With one-shot HSE06 on r2SCAN+rVV10 orbitals and geometries, we obtain for a substrate-free HfO<sub>2</sub> film 5 cation layers thick, cut parallel to the (-111) plane of the monoclinic P21/c crystal (at +1.5% biaxial strain, bare) (remark: not checked against measurements; the k-mesh can miss a band edge) an E<sub>ea</sub> relative to the bulk conduction-band edge (mean of both sides) of 2.14 eV.
Calculations on a slab model of the antipolar orthorhombic Pbca Hf<sub>0.5</sub>Zr<sub>0.5</sub>O<sub>2</sub> (001) surface (free-standing, 6 cation layers) (indexed on a 10.0 × 5.2 × 5.1 Å cell, Hf and Zr in alternate planes, at +3% biaxial strain, bare) with r2SCAN+rVV10 (remark: not checked against measurements; the k-mesh can miss a band edge) yield an E<sub>ea</sub> relative to the bulk conduction-band edge (mean of both sides) of 3.94 eV.
Calculations on a substrate-free ZrO<sub>2</sub> film 5 cation layers thick, cut parallel to the (100) plane of the monoclinic P21/c crystal (bare) with HSE06 on r2SCAN+rVV10 geometries (remark: not checked against measurements; the k-mesh can miss a band edge) yield an electron affinity (EA) from the bulk conduction band minimum, higher-vacuum-level face of 3.29 eV and a bulk-based EA of the surface with the lower E<sub>vac</sub> of 3.00 eV.